Computed values

Formula & Symmetry & Case & Method & Remark & Result \\
\hline
monoclinic chromium mercury oxide (CrHg5O6) & C2/c, no. 15 & Al_Hg (site 1 of 3), site fraction 1/10 & r2SCAN & - & average distance from the impurity site to the 2 nearest atoms 1.883 Å; lattice volume change on a per-atom basis -2.996 % \\
Na2MnTeO6 & R3 & F substituting for O (3-fold site), 1 in 24 & r2SCAN & doubtful: the result may have an error that comes from the set-up or the analysis & average distance from the impurity site to the 2 nearest atoms 2.150 Å \\
perovskite KTaO3 & - & P_O, site fraction 1/24 & r2SCAN & - & average distance from the impurity site to the 2 nearest atoms 2.414 Å; lattice volume change on a per-atom basis 7.745 % \\
orthorhombic calcium platinum oxide (Ca2PtO4) & Pbam, no. 55 & F_O (next to 2 Pt), site fraction 1/16 & HSE06 & doubtful: the result may have an error that comes from the set-up or the analysis & average distance from the impurity site to the 2 nearest atoms 2.218 Å \\